Simulation summary

Compound	Symmetry	Case	Functional	Remark	Substitution energy [eV]
intermetallic Y3Ag3Al8	C2/m, No. 12	Si dopant on an Al site (5-fold site), 1 out of 16	BEEF-vdW	doubtful: it includes the strain energy of another functional's geometry	0.2
tantalum niobium tungsten sulfide TaNb2WS8	Pmm2, No. 25	Cl dopant on a S site (next to 1 Nb and 2 Ta), 1 out of 16	rVV10	-	-0.8